Calculated properties

Task: estimate the MS0 result for Ag5F4I in I4/m (on the lattice of Ag5F4Br).
Answer: calculated band gap 0.35 eV

Task: estimate the DD-r²SCANH result for Sr2STe in P4/nmm.
Answer: calculated band gap 3.45 eV

Q: What does HISS give for SrPtH4 in Immm (+2.25% shear strain between [001] and [100])?
A: The calculated band gap is 2.85 eV.

Task: estimate the mBEEF result for ScPt2Sn in Cmcm (on the lattice of ScPt2Ge).
Answer: calculated band gap 0.00 eV

Task: estimate the HSE06 result for La8Sb3As2S3 in C2/m (+1% uniaxial strain along [001], other dimensions held).
Answer: calculated band gap 0.00 eV

Task: estimate the HSE06 result for Ni7Ga3 in C2/m.
Answer: calculated band gap 0.00 eV

Q: What does HSE06 give for BaSrGe4 in P2/m (on the lattice of BaSrSi4)?
A: The calculated band gap is 0.00 eV.

Task: estimate the B3PW91 result for HfZrMo4O16 in C2 (at 5 GPa).
Answer: calculated band gap 4.68 eV